{"formula": "TiSn2S6", "case": "sheet", "xc": "LDA", "VBM depth below vacuum [eV]": 6.87}
{"formula": "TaLiO2", "sg": "P6_3/mmc, no. 194", "case": "(11-20) slab, t_film = 4.3 Å", "xc": "r²SCAN", "VBM depth below vacuum [eV]": 3.21}
{"formula": "Sn4HfS9Se", "case": "neutral Se-on-S antisite (SeS) (site 3 of 9) in a sheet, supercell of 30 atoms", "xc": "r²SCAN", "VBM depth below vacuum [eV]": 6.50}
{"formula": "Ga2In2S3Se3", "sg": "C2, no. 5", "case": "(100) slab, t_film = 4.8 Å", "xc": "HSE", "VBM depth below vacuum [eV]": 6.42}
{"formula": "GeBi2Se4", "sg": "R-3m, no. 166", "case": "atomically thin sheet, thickness 1 layer", "xc": "r²SCAN", "VBM depth below vacuum [eV]": 5.85}
{"formula": "HfSbTe", "sg": "Immm, no. 71", "case": "(100) slab, t_film = 3.8 Å", "xc": "r²SCAN", "VBM depth below vacuum [eV]": 4.53}
{"formula": "InAgMg2Se4", "sg": "Cm, no. 8", "case": "(010) slab, t_film = 10.6 Å", "xc": "GGA-PBEsol", "VBM depth below vacuum [eV]": 5.40}
{"formula": "Mo3S5Te", "sg": "Cm, no. 8", "case": "atomically thin sheet, 2L", "xc": "r2SCAN-L", "remark": "doubtful", "VBM depth below vacuum [eV]": 4.56}
{"formula": "KTO", "sg": "R-3, no. 148", "case": "(11-20) slab, t_film = 5.4 Å", "xc": "r²SCAN", "VBM depth below vacuum [eV]": 6.24}
{"formula": "HgSb2", "sg": "I4_1/amd, no. 141", "case": "(110) slab, t_film = 8.2 Å", "xc": "GGA-PBEsol", "VBM depth below vacuum [eV]": 4.22}
{"formula": "InLaOSe2", "sg": "Aem2, no. 39", "case": "(110) slab, t_film = 7.9 Å", "xc": "HISS", "VBM depth below vacuum [eV]": 6.24}
{"formula": "Sr2CaI6", "case": "Te substituting for I (next to 2 Ca and 1 Sr) in a sheet, 1 in 18", "xc": "HSE", "VBM depth below vacuum [eV]": 6.61}
{"formula": "hafnium germanate", "sg": "I4_1/amd, no. 141", "case": "(100) slab, t_film = 10.0 Å", "xc": "TASK", "VBM depth below vacuum [eV]": 7.54}
{"formula": "NiTiGe", "case": "(110) slab, about 8 Å thick, orientation given in the ordered crystal's axes, with silicon in place of the outermost germanium", "xc": "GGA-PBEsol", "VBM depth below vacuum [eV]": 4.09}
{"formula": "YScCSe", "sg": "P63mc", "case": "(11-20) surface, 7.2 Å film", "xc": "GGA-PBEsol", "VBM depth below vacuum [eV]": 3.82}
{"formula": "CrZnLa2O6", "sg": "R-3, no. 148", "case": "(11-20) slab, t_film = 11.1 Å", "xc": "HSE", "VBM depth below vacuum [eV]": 6.37}